DFT results

crystal & space group & functional & result \\
\hline
Zn2ICl3 & Pmm2 & r2SCAN+rVV10 & mean Bader effective charge Q$_{B}$ of Zn 1.09 e; mean Bader effective charge Q$_{B}$ of I -0.38 e; mean Bader effective charge Q$_{B}$ of Cl -0.60 e \\
As$_{2}$BaRh$_{2}$ & C2/c & r2SCAN meta-GGA & mean Bader effective charge Q$_{B}$ of Ba 1.34 e; mean Bader effective charge Q$_{B}$ of Rh -0.41 e; mean Bader effective charge Q$_{B}$ of As -0.26 e \\
C$_{3}$H$_{5}$ClCu$_{2}$N$_{4}$S & C2/c & r2SCAN+rVV10 & mean Bader effective charge Q$_{B}$ of Cu 0.71 e; mean Bader effective charge Q$_{B}$ of C 0.26 e; mean Bader effective charge Q$_{B}$ of N -0.47 e; mean Bader effective charge Q$_{B}$ of H 0.05 e; mean Bader effective charge Q$_{B}$ of S 0.12 e; mean Bader effective charge Q$_{B}$ of Cl -0.66 e \\
Sc$_{3}$Te$_{4}$ & Pbam & r2SCAN+rVV10 & mean Bader effective charge Q$_{B}$ of Sc 1.61 e; mean Bader effective charge Q$_{B}$ of Te -1.21 e \\
Ba$_{4}$CaO$_{15}$Zr$_{5}$ & P4/m & r2SCAN meta-GGA & mean Bader effective charge Q$_{B}$ of Ba 1.58 e; mean Bader effective charge Q$_{B}$ of Ca 1.68 e; mean Bader effective charge Q$_{B}$ of Zr 2.65 e; mean Bader effective charge Q$_{B}$ of O -1.41 e \\
ZrGeTe & P4/nmm & r2SCAN meta-GGA & mean Bader effective charge Q$_{B}$ of Zr 1.62 e; mean Bader effective charge Q$_{B}$ of Ge -0.65 e; mean Bader effective charge Q$_{B}$ of Te -0.96 e \\
ordered Sr$_{3}$Mg$_{0.5}$Zn$_{0.5}$ & I4/mmm & r2SCAN meta-GGA & mean Bader effective charge Q$_{B}$ of Sr 0.58 e; mean Bader effective charge Q$_{B}$ of Mg -1.71 e; mean Bader effective charge Q$_{B}$ of Zn -1.76 e \\
Cl$_{3}$HgRb & C2/m & r2SCAN+rVV10 & mean Bader effective charge Q$_{B}$ of Rb 0.87 e; mean Bader effective charge Q$_{B}$ of Hg 0.89 e; mean Bader effective charge Q$_{B}$ of Cl -0.59 e \\
C$_{9}$H$_{20}$LiN$_{3}$O$_{2}$S & P$\bar{1}$ & r2SCAN+rVV10 & mean Bader effective charge Q$_{B}$ of Li 0.90 e; mean Bader effective charge Q$_{B}$ of C 0.27 e; mean Bader effective charge Q$_{B}$ of O -1.42 e; mean Bader effective charge Q$_{B}$ of N -1.23 e; mean Bader effective charge Q$_{B}$ of H 0.03 e; mean Bader effective charge Q$_{B}$ of S 2.62 e \\
AgGa$_{2}$SnSr & Imm2 & r2SCAN meta-GGA & mean Bader effective charge Q$_{B}$ of Sr 1.39 e; mean Bader effective charge Q$_{B}$ of Ag -0.47 e; mean Bader effective charge Q$_{B}$ of Ga -0.19 e; mean Bader effective charge Q$_{B}$ of Sn -0.54 e \\
ordered Ba$_{0.75}$Ca$_{0.25}$Zn$_{2}$ & P3m1 & r2SCAN meta-GGA & mean Bader effective charge Q$_{B}$ of Ba 1.02 e; mean Bader effective charge Q$_{B}$ of Ca 1.30 e; mean Bader effective charge Q$_{B}$ of Zn -0.54 e \\
Na3InCl6 & P-31c & r2SCAN+rVV10 & mean Bader effective charge Q$_{B}$ of Na 0.89 e; mean Bader effective charge Q$_{B}$ of In 1.74 e; mean Bader effective charge Q$_{B}$ of Cl -0.73 e \\
TbPaSe4 & C2/m & r2SCAN+rVV10 & mean Bader effective charge Q$_{B}$ of Tb 1.87 e; mean Bader effective charge Q$_{B}$ of Pa 2.17 e; mean Bader effective charge Q$_{B}$ of Se -1.01 e \\
AgF & P6$_{3}$/mcm & r2SCAN meta-GGA & mean Bader effective charge Q$_{B}$ of Ag 0.71 e; mean Bader effective charge Q$_{B}$ of F -0.71 e \\
C14H20AuNS & P-1 & r2SCAN+rVV10 & mean Bader effective charge Q$_{B}$ of N -1.50 e; mean Bader effective charge Q$_{B}$ of H 0.02 e; mean Bader effective charge Q$_{B}$ of Au 0.24 e; mean Bader effective charge Q$_{B}$ of C 0.08 e; mean Bader effective charge Q$_{B}$ of S -0.23 e \\
Ti5Fe4Pt & P4/mmm & r2SCAN meta-GGA & mean Bader effective charge Q$_{B}$ of Ti 1.27 e; mean Bader effective charge Q$_{B}$ of Fe -1.20 e; mean Bader effective charge Q$_{B}$ of Pt -1.55 e \\
C$_{11}$H$_{8}$FN$_{3}$O & Pc & r2SCAN+rVV10 & mean Bader effective charge Q$_{B}$ of C 0.42 e; mean Bader effective charge Q$_{B}$ of H 0.15 e; mean Bader effective charge Q$_{B}$ of O -1.23 e; mean Bader effective charge Q$_{B}$ of N -1.30 e; mean Bader effective charge Q$_{B}$ of F -0.70 e \\
BaCuNa$_{2}$O$_{8}$V$_{2}$ & C2/c & r2SCAN+U & mean Bader effective charge Q$_{B}$ of Na 0.89 e; mean Bader effective charge Q$_{B}$ of Ba 1.64 e; mean Bader effective charge Q$_{B}$ of Cu 1.29 e; mean Bader effective charge Q$_{B}$ of V 2.24 e; mean Bader effective charge Q$_{B}$ of O -1.15 e \\
Ba3Tc2O7 & I4/mmm & r2SCAN meta-GGA & mean Bader effective charge Q$_{B}$ of Ba 1.56 e; mean Bader effective charge Q$_{B}$ of Tc 2.06 e; mean Bader effective charge Q$_{B}$ of O -1.26 e \\
SbSe$_{7}$Sn$_{4}$ & Cm & r2SCAN+rVV10 & mean Bader effective charge Q$_{B}$ of Sn 1.08 e; mean Bader effective charge Q$_{B}$ of Sb 1.01 e; mean Bader effective charge Q$_{B}$ of Se -0.76 e \\
La$_{2}$OScZr & P4/mmm & r2SCAN meta-GGA & mean Bader effective charge Q$_{B}$ of La 0.69 e; mean Bader effective charge Q$_{B}$ of Sc 0.98 e; mean Bader effective charge Q$_{B}$ of Zr -0.89 e; mean Bader effective charge Q$_{B}$ of O -1.47 e \\
InPaPd$_{6}$ & P4/mmm & r2SCAN meta-GGA & mean Bader effective charge Q$_{B}$ of Pa 1.74 e; mean Bader effective charge Q$_{B}$ of Pd -0.42 e; mean Bader effective charge Q$_{B}$ of In 0.75 e \\
LaCr(AsO4)2 & No. 164 & r2SCAN+U & mean Bader effective charge Q$_{B}$ of La 2.29 e; mean Bader effective charge Q$_{B}$ of Cr 2.00 e; mean Bader effective charge Q$_{B}$ of As 2.89 e; mean Bader effective charge Q$_{B}$ of O -1.26 e \\
F$_{6}$LiRhZn & P4$_{2}$nm & r2SCAN meta-GGA & mean Bader effective charge Q$_{B}$ of Li 0.92 e; mean Bader effective charge Q$_{B}$ of Zn 1.54 e; mean Bader effective charge Q$_{B}$ of Rh 1.69 e; mean Bader effective charge Q$_{B}$ of F -0.69 e \\